compound	symmetry	case	theory	remark	result
orthorhombic WGeSi	No. 22	-	HISS	-	density of states within about 0.2 eV of the Fermi level 0.291 states/eV per atom
monoclinic Al4N3P	No. 6	+3% (001) biaxial strain	DFT-PBEsol	-	calculated band gap 0.54 eV
tetragonal Zn2TiSi	No. 123	-1% (001) biaxial strain	DFT-HSE06	-	volume 14.0 Å³/atom
tetragonal Ge3Si	No. 115	+1.5% axial strain in the [001] direction	DFT-HSE06	-	calculated smallest direct gap 1.316 eV
orthorhombic Al2GaP2Sb	No. 44	-	DFT-PBEsol	-	lowest optical phonon at the zone centre (negative if imaginary) 67.54 cm⁻¹
Li3InAg2At6	P31m	-	DFT-PBEsol	-	calculated smallest direct gap 2.181 eV
Ti2NiAu	P4mm	-	RPA@r2SCAN	-	energy of formation -0.36 eV/atom
V3IrRh2	C2/m	-	PET-OMat-S (machine-learned potential)	-	lowest optical phonon at the zone centre (negative if imaginary) 68.20 cm⁻¹
orthorhombic RhIrW2	No. 65	-	rSCAN	doubtful: it includes the strain energy of another functional's geometry	energy of formation -0.22 eV/atom
tetragonal Ti2As3S	No. 99	-	MACE-MPA-0 (machine-learned potential)	-	elastic constant C44 51.69 GPa; Poisson's ratio (Hill average) 0.285; longitudinal speed of sound in a polycrystal 5.660 km/s; transverse speed of sound in a polycrystal 3.106 km/s; elastic Debye temperature 402.4 K
Ca6ZrSe8	Fm-3m	-	DFT-r2SCAN	-	energy of formation -2.17 eV/atom
monoclinic AcSr2NaTe4	No. 10	-	MACE-MPA-0 (machine-learned potential)	-	bulk modulus 32 GPa
hexagonal CdLaMg2P3	No. 194	-	DFT-r2SCAN	-	hole mass (harmonic mean over directions) 0.280 m_e
cubic SnAu6Sb	No. 225	-	PET-OMat-S (machine-learned potential)	-	longitudinal speed of sound in a polycrystal 2.627 km/s; transverse speed of sound in a polycrystal 0.635 km/s; elastic Debye temperature 79.71 K
Sc3Ni2Hg	P4/mmm	-	DFT-HSE06	without LO-TO splitting	top optical phonon 261 cm-1
monoclinic InAl4Ga2P7	No. 8	-	DFT-PBEsol	doubtful	mean electronic relative permittivity 9.298; long-wavelength refractive index (mean over directions) 3.049